Computed values

Q: What does DFT-r2SCAN give for a Zn atom (bonded to 4 O; 3.64 Å from the defect) at interstitial H (charge -1; as H on metal; nearest metals Zn at 1.6 Å, Zn at 1.6 Å, Zn at 2.8 Å, Zn at 2.9 Å and Zn at 3.2 Å) in non-crystalline Ga-Zn oxide of metal composition Ga:Zn = 1:5 (remark: such values missed their lab check; a learned potential made the glass; usually not the lowest form at this charge; includes a lasting rearrangement of the glass)?
A: The quadrupole coupling C_Q of ⁶⁷Zn is 30.0 MHz and the field-gradient asymmetry η is 0.48.